Simulation summary

1. Li8SbAsV2O12 (space group C2): DFT-PBE (remark: not the ground state) average nearest-neighbor distance around Sb (CN = 6) 2.028 angstrom, average nearest-neighbor distance around As (CN = 6) 1.916 angstrom
2. Bi2GaSbTe6 (space group Cm): DFT-r2SCAN average nearest-neighbor distance around Sb (CN = 6) 3.158 angstrom, average nearest-neighbor distance around Ga (CN = 6) 3.011 angstrom